Calculated properties

According to HSE06, N_O in SrGa2O4 (P2_1/c) (site 4e at 0.15 0.24 0.08) has a trap level Et − Ev (+2/+3) of 0.38 eV, a trap depth Ec − Et (+2/+3) of 4.55 eV, a trap level Et − Ev (−1/0) of 3.04 eV and a trap depth Ec − Et (−1/0) of 1.90 eV.
According to r2SCAN, the (2-10) surface of Cu2V6O15 (P-1) (ending in Cu over V6O15) has an E_surf of 0.77 J/m2.
According to HSE06, the Sn_Ga–O_N complex in GaN has a trap level Et − Ev (0/+2) of 2.45 eV and a trap depth Ec − Et (0/+2) of 0.75 eV.
According to DD-RSH-CAM, P_S in HfS3 (Cmcm) (site 8g at 0.2 0.91 0.25) has a trap level Et − Ev (+1/+3) of 0.48 eV, a trap depth Ec − Et (+1/+3) of 1.62 eV, a trap level Et − Ev (0/+1) of 0.97 eV, a trap depth Ec − Et (0/+1) of 1.13 eV, a trap level Et − Ev (−1/0) of 1.36 eV and a trap depth Ec − Et (−1/0) of 0.74 eV.
According to HSE06, the Si_B–O_N complex in c-BN has a net spin magnetic moment ms at defect charge +2 of 0 μB and a net spin magnetic moment ms at defect charge 0 of 0 μB.
At the r2SCAN level, the (112) surface of RbReO4 (I41/a) (ending in O over O and O) shows an E_surf of 0.20 J/m2.
At the r2SCAN level, a randomly mixed alloy of (YxIn1−x)2O3 (x = 0.625) (Ia-3) shows a mixing enthalpy of 31.7 meV atom⁻¹, an Ω (regular solution model) of 0.338 eV per shared site, a density ρ of 5.71 g/cc and a relative volume deviation from Vegard's law of 0.2 %.
According to HSE06, the Ba2GeP2(001) surface (P2_1/c) (Ge termination above Ba, from the bulk band edges) has an ionization energy of 3.25 eV.